Simulation summary

film of Nb(110) on MgWO4(010) | r2SCAN+rVV10 | shortest distance across: 2.16 Å | interface dipole: 1.10 eV
I4/mmm ZrH2(101) on Pm-3m KMgF3(100) | r2SCAN+rVV10 | shortest distance across: 2.10 Å | interface dipole: 1.17 eV
film of MnGa(110) on LaOF(101) | r2SCAN+rVV10 | shortest distance across: 1.92 Å | interface dipole: 1.20 eV
film of cubic La(111) on CeO2(111) | r2SCAN+rVV10 | shortest distance across: 2.60 Å | interface dipole: -1.07 eV
Fm-3m Ir2P(111) on P63mc InN(10-10) | r2SCAN+rVV10 | shortest distance across: 2.04 Å | interface dipole: 0.40 eV
film of BiPO4(10-10) on SrTe(100) | r2SCAN+rVV10 | shortest distance across: 2.37 Å
film of TaC(100) on SrTe(100) | r2SCAN+rVV10 | shortest distance across: 2.87 Å | interface dipole: 0.47 eV
film of W5Si3(110) on GaSb(110) | r2SCAN+rVV10 | shortest distance across: 2.39 Å | interface dipole: 0.30 eV